TiMoAl6 (space group C2/m), vanadium-on-Mo substitution, 1-in-6 replacement by GGA-PBE → density of states within about 0.4 eV of the Fermi energy 0.301 states/eV per atom
AuInSeTe (space group R3m), Cd substituting for In, 1 in 7 by GGA-PBE → energy of substitution -0.3 eV